Computed values

We ran LDA on wurtzite-derived beryllium silicon nitride and found that its m_e* is 0.47 m_e.

We ran SevenNet-l3i5 (machine-learned potential) on Cu3RuF7 (Cm) and found that its bulk modulus B is 18 GPa.